First-principles data

1. Ge5S2Se3 (I4/mmm, #139): DFT-LDA ΔHf -0.3 eV/atom
2. AuIrS2 (R-3m, #166): TPSS (remark: doubtful: it includes the strain energy of another functional's geometry) ΔHf -0.2 eV/atom
3. CaZnHf2O6 (Imm2, #44): HSE (remark: doubtful: it includes the strain energy of another functional's geometry) ΔHf -3.1 eV/atom
4. CuAuZnPbSe4 (I-4, #82): r²SCAN ΔHf -0.3 eV/atom
5. CoRh2Ir (I-4m2, #119): SevenNet-l3i5 (machine-learned potential) ΔHf 0.0 eV/atom
6. Ru6GeSi2 (P-6, #174): GGA-PBEsol ΔHf -0.2 eV/atom
7. Bi2S2Se (R3m, #160): MACE-MPA-0+D3(BJ) (machine-learned potential) ΔHf -0.5 eV/atom
8. Ba2GeTe4 (P21/m, #11): rSCAN (remark: doubtful: it includes the strain energy of another functional's geometry) ΔHf -1.2 eV/atom
9. Mg6CdZnO8 (P4/mmm): HSE ΔHf -2.3 eV/atom
10. BaGe2 (R-3m, #166): optPBE-vdW ΔHf -0.5 eV/atom
11. NaZnSeH (R-3m, #166): optB86b-vdW ΔHf -0.6 eV/atom
12. Rh3Mg2In (P-3m1, #164): GGA-PBEsol ΔHf -0.5 eV/atom